- KLi2Ba2H5Cl2 (I4/mmm): hybrid DFT (HSE06) calculated energy band gap 4.53 eV
- AlMgGdO$_4$ (P2$_1$/c, No. 14): hybrid DFT (HSE06) calculated energy band gap 4.70 eV
- CuEr2KS4 (No. 63): hybrid DFT (HSE06) (remark: 4f levels left out) calculated energy band gap 1.96 eV
- Lu$_2$GdCs$_3$O$_6$ (P6$_3$/mcm, No. 193): hybrid DFT (HSE06) calculated energy band gap 3.97 eV
- Al$_2$GeTe$_2$ (P3m1, No. 156): hybrid DFT (HSE06) calculated energy band gap 1.32 eV
- Al$_2$Ca$_3$P$_4$ (C2/c, No. 15): hybrid DFT (HSE06) calculated energy band gap 1.93 eV
- GaAlSb2 (I-42d): HSE06+D3 calculated energy band gap 1.50 eV
- Ag$_2$SiF$_6$ (C2/m, No. 12): hybrid DFT (HSE06) calculated energy band gap 4.56 eV
- CrRu12Ge10As (P3): hybrid DFT (HSE06) calculated energy band gap 0.37 eV
- W2Sb2O11 (R32): DD-r²SCANH with spin-orbit coupling calculated energy band gap 6.20 eV
- SnPbSeS (Cm, No. 8): hybrid DFT (HSE06) calculated energy band gap 1.27 eV
- K2VSbSe2S3 (Pnma): r²SCAN+rVV10 calculated energy band gap 1.69 eV
- ULiCsSe$_3$ (Cmcm, No. 63): hybrid DFT (HSE06) calculated energy band gap 2.56 eV
- Sn$_3$Pb$_7$Au$_3$Pt$_7$Sc$_3$Th$_7$ (R3m, No. 160): r²SCAN+rVV10 calculated energy band gap 0.22 eV
- SnInAgSe$_2$S$_2$ (Imma, No. 74): an optimally tuned hybrid with spin-orbit coupling calculated energy band gap 1.18 eV
- Rh$_2$AlY$_2$F$_{15}$ (R$\bar{3}$c, No. 167): hybrid DFT (HSE06) calculated energy band gap 3.88 eV
- Al$_3$MgAs$_3$Te (Pca2$_1$, No. 29): hybrid DFT (HSE06) calculated energy band gap 2.39 eV
- CdLi$_6$Ge$_3$Te$_2$Se$_4$S$_4$ (Pc, No. 7): hybrid DFT (HSE06) calculated energy band gap 2.85 eV
- ZnDyAsO (R$\bar{3}$m, No. 166): DD-r²SCANH (remark: 4f levels left out) calculated energy band gap 1.54 eV
- AlNaTe$_2$ (Fdd2, No. 43): hybrid DFT (HSE06) calculated energy band gap 3.02 eV
- SrTe$_2$ (I4/mcm, No. 140): hybrid DFT (HSE06) calculated energy band gap 0.89 eV
- Ba$_4$SrH$_4$(CN$_2$)$_3$ (Pba2, No. 32): DFT (r2SCAN) calculated energy band gap 2.73 eV
- AlVFe$_2$ (I4/mmm, No. 139): hybrid DFT (HSE06) calculated energy band gap 1.12 eV
- MgYLi$_4$N$_3$ (C222, No. 21): hybrid DFT (HSE06) calculated energy band gap 3.40 eV